First-principles data

crystal; symmetry; functional; mean screening shift of Co 2p3/2 [eV]
Ti3Co4Ga; R-3m; r2SCAN meta-GGA; -0.05